{"formula": "Al4Zn3Ba2Si", "sg": "P-4m2", "xc": "DFT (r2SCAN)", "lightness in the CIE L*a*b* color space": 79, "color coordinate a*": 1, "b*": -2, "C*_ab": 2}
{"formula": "Ga6IrSr", "sg": "P4/mmm", "xc": "DFT (r2SCAN)", "lightness in the CIE L*a*b* color space": 80, "color coordinate a*": 4, "b*": 7, "C*_ab": 8}